Calculated properties

r2SCAN meta-GGA run on tetragonal Ru3 Ta2 Zn1 in No. 123 finished: tantalum electric field gradient (V_zz) = 9.31 ×10²¹ V/m², (V_xx − V_yy)/V_zz at the Ta site = 0.00, absolute value of eQV_zz/h at the tantalum nucleus = 713 MHz, frequency of the uppermost Ta NQR line = 153 MHz, zinc electric field gradient (V_zz) = -1.83 ×10²¹ V/m², (V_xx − V_yy)/V_zz at the Zn site = 0.00